Calculations on an O atom (bonded to 1 Ga and 2 Zn at 1.84 to 1.99 Å) in amorphous gallium-zinc oxide (1:1 Ga:Zn) (pristine, quenched model 3) with HSE06 on r²SCAN geometries (remark: such values missed their lab check; a learned potential made the glass) yield a C_Q (e²qQ/h) of ¹⁷O of 4.50 MHz.

Calculations on an O atom (bonded to 3 Ga; to 2 Ga and 1 Zn without the defect; 1.76 Å from the defect) at an O vacancy (charge +2; the missing O was bonded to 3 Ga; nearest metals Ga at 1.9 Å, Ga at 1.9 Å, Ga at 2.1 Å, Ga at 3.2 Å and Zn at 3.5 Å) in amorphous gallium-zinc oxide (2:1 Ga:Zn) with HSE06 on r²SCAN geometries (remark: such values missed their lab check; a learned potential made the glass; includes a lasting rearrangement of the glass) yield a C_Q (e²qQ/h) of ¹⁷O of 5.56 MHz.

Calculations on an O atom (bonded to 3 In and 1 Ga; 3.95 Å from the defect) at interstitial H (charge +1; as a hydroxyl; nearest metals Ga at 2.2 Å, In at 2.6 Å, In at 2.6 Å, In at 2.7 Å and In at 2.7 Å) in amorphous indium-gallium oxide (3:1 In:Ga) with HSE06 on r²SCAN geometries (remark: such values missed their lab check; a learned potential made the glass) yield a C_Q (e²qQ/h) of ¹⁷O of 2.51 MHz.

With HSE06 on r²SCAN geometries, we obtain for an O atom (bonded to 1 In and 2 Ga; 2.61 Å from the defect) at an O vacancy holding one H (charge +1; as H on metal; the missing O was bonded to 1 In and 3 Ga; nearest metals Ga at 1.9 Å, Ga at 1.9 Å, Ga at 2.4 Å, In at 2.7 Å and Ga at 3.2 Å) in amorphous indium-gallium oxide (1:2 In:Ga) (remark: such values missed their lab check; a learned potential made the glass) a C_Q (e²qQ/h) of ¹⁷O of 5.69 MHz.

Calculations on an O atom (bonded to 2 In and 1 Zn; 2.86 Å from the defect) at an O vacancy holding one H (charge -1; as H on metal; the missing O was bonded to 3 In; nearest metals In at 1.8 Å, In at 2.3 Å, In at 2.5 Å, Zn at 2.9 Å and Ga at 3.0 Å) in amorphous In-Ga-Zn-O (In:Ga:Zn = 2:3:1) with DFT-r2SCAN (remark: such values missed their lab check; a learned potential made the glass; metals trap two of the electrons, and in HSE06 such forms are almost never as stable as charge +1) yield a C_Q (e²qQ/h) of ¹⁷O of 6.21 MHz and a quadrupolar asymmetry of 0.11.

Calculations on an O atom (bonded to 1 In, 1 Ga and 2 Zn; 2.48 Å from the defect) at an O vacancy with one H 2.7 Å away (charge -1; as H on metal; the missing O was bonded to 1 In and 2 Zn; the metals nearest to the vacant site are Zn at 1.2 Å, Zn at 1.8 Å, In at 2.3 Å, Ga at 2.9 Å and Ga at 2.9 Å) in amorphous-phase InGaZnO4 with LAK on r²SCAN geometries (remark: such values missed their lab check; a learned potential made the glass; metals trap two of the electrons, and in HSE06 such forms are almost never as stable as charge +1) yield a C_Q (e²qQ/h) of ¹⁷O of -2.98 MHz.

With HSE06 on r²SCAN geometries, we obtain for an O atom (bonded to 4 In at 2.09 to 2.36 Å) in amorphous In-Ga-Zn oxide (In:Ga:Zn = 3:2:1) (defect-free, quenched sample 5) (remark: such values missed their lab check; a learned potential made the glass) a C_Q (e²qQ/h) of ¹⁷O of 1.49 MHz.

Calculations on an O atom (bonded to 1 In and 3 Zn; 2.56 Å from the defect) at an O vacancy with one H 2.8 Å away (charge -1; as H on metal; the missing O was bonded to 2 In and 1 Zn; the metals nearest to the vacant site are In at 1.8 Å, Zn at 1.9 Å, In at 2.5 Å, Zn at 2.7 Å and In at 3.6 Å) in amorphous indium-zinc oxide (5:1 In:Zn) with DFT-r2SCAN (remark: such values missed their lab check; a learned potential made the glass; it may ionize in a larger cell; metals trap two of the electrons, and in HSE06 such forms are almost never as stable as charge +1) yield a C_Q (e²qQ/h) of ¹⁷O of 0.88 MHz and a quadrupolar asymmetry of 0.36.

Calculations on an O atom (bonded to 1 In and 2 Ga; 3.68 Å from the defect) at an O vacancy with one H 2.4 Å away (charge -1; as H on metal; the missing O was bonded to 3 Ga; the metals nearest to the vacant site are Ga at 1.4 Å, Zn at 2.0 Å, Ga at 2.3 Å, Zn at 3.0 Å and Ga at 3.2 Å) in amorphous In-Ga-Zn-O (In:Ga:Zn = 1:2:1) with HSE06 on r²SCAN geometries (remark: such values missed their lab check; a learned potential made the glass; metals trap two of the electrons, and in HSE06 such forms are almost never as stable as charge +1) yield a C_Q (e²qQ/h) of ¹⁷O of 5.86 MHz.

Calculations on an O atom (bonded to 2 In and 2 Zn; to 3 In and 2 Zn without the defect; 3.37 Å from the defect) at an O vacancy with two H 4.3 Å away (charge 0; as two H on metals; the missing O was bonded to 4 In; the metals nearest to the vacant site are In at 2.2 Å, In at 2.7 Å, In at 2.7 Å, In at 2.9 Å and Zn at 3.0 Å) in amorphous indium-zinc oxide (1:2 In:Zn) with HSE06 on r²SCAN geometries (remark: such values missed their lab check; a learned potential made the glass; includes a lasting rearrangement of the glass) yield a C_Q (e²qQ/h) of ¹⁷O of -1.31 MHz.

Calculations on an O atom (bonded to 1 In and 2 Ga; 2.72 Å from the defect) at interstitial H (charge -1; as H on metal; nearest metals In at 1.8 Å, Ga at 2.5 Å, Ga at 2.7 Å, Ga at 2.9 Å and Ga at 3.0 Å) in amorphous indium-gallium oxide (1:5 In:Ga) with LAK on r²SCAN geometries (remark: such values missed their lab check; a learned potential made the glass; usually not the lowest form at this charge; the sign means little, as η is near 1) yield a C_Q (e²qQ/h) of ¹⁷O of 4.56 MHz.

With LAK on r²SCAN geometries, we obtain for an O atom (bonded to 2 Ga and 1 Zn; 2.24 Å from the defect) at interstitial H (charge +1; as a hydroxyl; nearest metals Ga at 2.3 Å, Zn at 2.3 Å, Ga at 2.6 Å, Ga at 2.7 Å and Ga at 2.8 Å) in amorphous gallium-zinc oxide (5:1 Ga:Zn) (remark: such values missed their lab check; a learned potential made the glass; includes a lasting rearrangement of the glass) a C_Q (e²qQ/h) of ¹⁷O of 4.31 MHz.